crystal & symmetry & case & theory & result \\
\hline
Mg2InPN4 & Pmn21 & - & DFT-r2SCAN & hydrostatic piezoelectric coefficient d_h 0.1 pC/N; algebraically smallest principal piezoelectric strain constant under a polar-axis field -3.26 pC/N; max. piezoelectric shear coefficient d_shear 8.4 pC/N; max. thickness-shear k² 7.4 % \\
MgHg4Te5 & I-4 & temperature: 300 & DFT-HSE06 & κ_L along the highest-κ_L direction (BTE, HSE06, 300 K) 0.98 W/m·K; κ_L,avg (300 K, isotopically pure, BTE, HSE06) 0.95 W/m·K; fractional four-phonon scattering rate Γ_4/Γ_tot of heat-carrying phonons at 300 K from the HSE06 Boltzmann transport equation (BTE) 28.8 %; phonon mean free path at 50% cumulative lattice thermal conductivity at 300 K (BTE, HSE06) 151.6 nm; lattice contribution to the a-axis thermal conductivity at 300 K (HSE06 + BTE) 0.98 W/m·K; BTE-calculated LTC along the b axis at 300 K using HSE06 0.98 W/m·K \\
LiNbO3-type zinc metatitanate & R3c & - & DFT-r2SCAN & lattice thermal conductivity along the a axis at 300 K from the Boltzmann transport equation with r2SCAN 5.09 W/m·K; lattice thermal cond. κ_latt ∥ b (T = 300 K, r2SCAN, Boltzmann eq.) 5.09 W/m·K; lattice thermal conductivity along [001] at 300 K obtained by solving the BTE with r2SCAN force constants 5.63 W/m·K; Λ at κ_cum/κ_L = 0.5 (r2SCAN phonon BTE, 300 K) 33.4 nm; isotopically pure average lattice thermal conductivity at 300 K (r2SCAN, BTE) 5.31 W/m·K; proportion of heat-carrying phonon scattering due to four-phonon interactions in an r2SCAN BTE calculation at 300 K 12.0 % \\
monoclinic Ba₂N₂Br & C2/c & - & DFT-r2SCAN & formation energy -1.33 eV atom⁻¹ \\